Simulation summary

1. α-quartz SiO2 (P3221), As on Si's site next to a vacancy of O, charge 0, spin 1/2, about C1 symmetry, nucleus: O with 2 Si at 1.62 to 1.63 Å, 1.63 Å from the atom with the most spin: PBEsol on HSE06 geometries isotropic ¹⁷O hyperfine coupling a -72.0 MHz, axial ¹⁷O hyperfine coupling b (A∥ = a + 2b) -5.56 MHz, quadrupole coupling eQVzz/h of ¹⁷O -5.26 MHz, net spin on the atom (in its Voronoi cell) 0.041 electrons